Computed values

| formula | case | method | remark | average initial-state O 1s core-level binding energy shift relative to the same atoms in the defect-free structure [eV] |
|---|---|---|---|---|
| amorphous form of InGaZnO4 | 11 non-hydroxyl O atoms (those within 4 Å of the defect) at interstitial H (charge +1; as a hydroxyl; nearest metals Ga at 2.4 Å, Ga at 2.7 Å, Zn at 2.7 Å, Ga at 2.8 Å and Ga at 3.2 Å) | DFT-r2SCAN | not checked against measurements; a learned potential made the glass; includes a lasting rearrangement of the glass; without the cell's charged background, about 0.2 eV higher per unit of positive charge | 0.00 |